Calculated properties

At the PBEsol (partly with r²SCAN force constants) + T-matrix and Boltzmann transport level, a Li_{Zn} center in wurtzite ZnO (1×10²⁰ cm⁻³ of defects in the -1 charge state, neglecting phonon-carrier scattering) (remark: the same calculation in r2SCAN missed its lab check on dopants that give free carriers; the defect's scattering is probably a little low; the longest shear waves are probably too slow) shows a mean phonon-defect scattering rate τ⁻¹ at 0.5 THz from the force-constant perturbation V_K alone of 0.0061 ns⁻¹ and a mean phonon-defect scattering rate τ⁻¹ at 1 THz from the force-constant perturbation V_K alone of 0.10 ns⁻¹.